Calculations on FrFe2F7 in P4/mmm (element: Fe) with PBEsol+U+V yield an average U value from linear response theory of 5.84 eV, a mean extended Hubbard parameter V for metal–ligand pairs (linear response) of 1.45 eV and a d character of the VBM (PBEsol+U+V) of 15 %. Calculations on CoBaIO<sub>6</sub> in P312, #149 (element: Co) with PBEsol+U+V yield an average U value from linear response theory of 8.70 eV, a mean extended Hubbard parameter V for metal–ligand pairs (linear response) of 1.25 eV and a d character of the VBM (PBEsol+U+V) of 9 %. With PBEsol+U+V, we obtain for NiCs<sub>2</sub>F<sub>5</sub> in P4/mmm, #123 (element: Ni) an average U value from linear response theory of 7.46 eV, a mean extended Hubbard parameter V for metal–ligand pairs (linear response) of 1.29 eV and a d character of the VBM (PBEsol+U+V) of 5 %. Calculations on CuLaO<sub>3</sub> in R-3c, #167 (element: Cu) with PBEsol+U+V yield an average U value from linear response theory of 9.61 eV, a mean extended Hubbard parameter V for metal–ligand pairs (linear response) of 1.19 eV and a d character of the VBM (PBEsol+U+V) of 7 %. With PBEsol+U+V, we obtain for CoMoCl6 in C2 (element: Mo) an average U value from linear response theory of 3.44 eV, a mean extended Hubbard parameter V for metal–ligand pairs (linear response) of 0.28 eV and a d character of the VBM (PBEsol+U+V) of 36 %. With PBEsol+U+V, we obtain for MnV<sub>3</sub>O<sub>12</sub>H<sub>12</sub> in P1, #1 (element: V) an average U value from linear response theory of 6.08 eV, a mean extended Hubbard parameter V for metal–ligand pairs (linear response) of 0.95 eV and a d character of the VBM (PBEsol+U+V) of 34 %. With PBEsol+U+V, we obtain for double perovskite OsCrSr<sub>2</sub>O<sub>6</sub> in R-3, #148 (element: Os) an average U value from linear response theory of 4.24 eV, a mean extended Hubbard parameter V for metal–ligand pairs (linear response) of 1.22 eV and a d character of the VBM (PBEsol+U+V) of 32 %. With PBEsol+U+V, we obtain for CoF<sub>3</sub> (cobaltic fluoride) in Cmmm, #65 (element: Co) an average U value from linear response theory of 7.19 eV, a mean extended Hubbard parameter V for metal–ligand pairs (linear response) of 1.70 eV and a d character of the VBM (PBEsol+U+V) of 5 %. With PBEsol+U+V, we obtain for CuNiTe<sub>2</sub>O<sub>6</sub> in P2<sub>1</sub>/c, #14 (element: Cu) an average U value from linear response theory of 9.45 eV, a mean extended Hubbard parameter V for metal–ligand pairs (linear response) of 0.86 eV and a d character of the VBM (PBEsol+U+V) of 3 %. With PBEsol+U+V, we obtain for NiCsO<sub>2</sub> in C2/m, #12 (element: Ni) an average U value from linear response theory of 8.98 eV, a mean extended Hubbard parameter V for metal–ligand pairs (linear response) of 1.28 eV and a d character of the VBM (PBEsol+U+V) of 7 %. With PBEsol+U+V, we obtain for CrAl<sub>3</sub>O<sub>6</sub> in R3, #146 (element: Cr) an average U value from linear response theory of 6.33 eV, a mean extended Hubbard parameter V for metal–ligand pairs (linear response) of 0.93 eV and a d character of the VBM (PBEsol+U+V) of 10 %. With PBEsol+U+V, we obtain for Fe<sub>2</sub>Co<sub>3</sub>Ca<sub>3</sub>O<sub>12</sub> in Ia-3d, #230 (element: Co) an average U value from linear response theory of 7.36 eV, a mean extended Hubbard parameter V for metal–ligand pairs (linear response) of 1.72 eV and a d character of the VBM (PBEsol+U+V) of 14 %. Calculations on FeRbF<sub>3</sub> in P4/mmm, #123 (element: Fe) with PBEsol+U+V yield an average U value from linear response theory of 6.82 eV, a mean extended Hubbard parameter V for metal–ligand pairs (linear response) of 1.32 eV and a d character of the VBM (PBEsol+U+V) of 79 %. With PBEsol+U+V, we obtain for Fe2HfBr10 in C2/m (element: Fe) an average U value from linear response theory of 5.17 eV, a mean extended Hubbard parameter V for metal–ligand pairs (linear response) of 0.11 eV and a d character of the VBM (PBEsol+U+V) of 0.0 %.